Calculated properties

Au₁₄ZnSn in No. 123
functional: r2SCAN
mean imaginary dielectric constant ε₂ due to interband transitions at wavelengths of 800 to 2500 nm: 32

La2YScBi4 in P2/m
functional: r2SCAN+rVV10
mean imaginary dielectric constant ε₂ due to interband transitions at wavelengths of 800 to 2500 nm: 11

YHf₂P₃ in No. 71
functional: r2SCAN
mean imaginary dielectric constant ε₂ due to interband transitions at wavelengths of 800 to 2500 nm: 15

CuTeSe4 in P2/c
functional: r2SCAN+rVV10
mean imaginary dielectric constant ε₂ due to interband transitions at wavelengths of 800 to 2500 nm: 16

PtGa₂Al in No. 63
functional: r2SCAN
mean imaginary dielectric constant ε₂ due to interband transitions at wavelengths of 800 to 2500 nm: 27

B33 ZrNi in No. 63
functional: r2SCAN
mean imaginary dielectric constant ε₂ due to interband transitions at wavelengths of 800 to 2500 nm: 43

LaRuIn5 in P4/mmm
functional: r2SCAN
mean imaginary dielectric constant ε₂ due to interband transitions at wavelengths of 800 to 2500 nm: 29

Au₂PdGa in No. 69
functional: r2SCAN
mean imaginary dielectric constant ε₂ due to interband transitions at wavelengths of 800 to 2500 nm: 36

Hf₂In₃ in No. 43
functional: r2SCAN
mean imaginary dielectric constant ε₂ due to interband transitions at wavelengths of 800 to 2500 nm: 32

Ca₅Rh₂Ag in No. 140
functional: r2SCAN
mean imaginary dielectric constant ε₂ due to interband transitions at wavelengths of 800 to 2500 nm: 35

Hf₄CO in No. 14
functional: r2SCAN
mean imaginary dielectric constant ε₂ due to interband transitions at wavelengths of 800 to 2500 nm: 28

U2RuC2 in I4/mmm
functional: r2SCAN
mean imaginary dielectric constant ε₂ due to interband transitions at wavelengths of 800 to 2500 nm: 40

ZrTi₂In in No. 123
functional: r2SCAN
mean imaginary dielectric constant ε₂ due to interband transitions at wavelengths of 800 to 2500 nm: 41

ordered LaPtSb₀.₅P₀.₅ in No. 156
functional: r2SCAN
mean imaginary dielectric constant ε₂ due to interband transitions at wavelengths of 800 to 2500 nm: 18

La₂CuZn₄Ge₃ in No. 115
functional: r2SCAN
mean imaginary dielectric constant ε₂ due to interband transitions at wavelengths of 800 to 2500 nm: 28

Zr₂FeAg in No. 123
functional: r2SCAN
mean imaginary dielectric constant ε₂ due to interband transitions at wavelengths of 800 to 2500 nm: 37